First-principles data

V2CSb (P63/mmc), +4.5% biaxial strain in the (0001) plane by PBEsol+DMFT -> maximum long-time d-shell magnetic moment in the paramagnetic phase 0.275 μB, largest instantaneous d-shell moment m_inst 1.849 μB, QP mass enhancement 1.274
Sc₅BiSe₄ (Immm), +1% biaxial strain in the (001) plane by hybrid DFT (HSE06) -> calculated band gap 0.00 eV
AlCo (Pnma) by DFT (PBEsol) -> mean atomic volume 11.7 Å3/atom
K₂PdHg₂Cl₈ (C2/m) by SCAN (remark: doubtful: it includes the strain energy of another functional's geometry) -> formation energy -1.25 eV/atom
NiAs-type TiTe (P63/mmc) by optB86b-vdW -> density of electronic states g(E) within roughly 0.2 eV on either side of the Fermi level 0.712 states/eV per atom, Fermi-surface average of v_F 2.048 10⁵ m/s
VNO₂Cl₆ (Cmmm) by LDA+U -> mean atomic volume 18.4 Å3/atom
GeH₃Cl (Cmc2₁) by rVV10 -> calculated band gap 4.20 eV
C₂H₁₂N₁₂O₄ (C2/c), at 1 GPa by HSE06+D3 -> calculated band gap 3.40 eV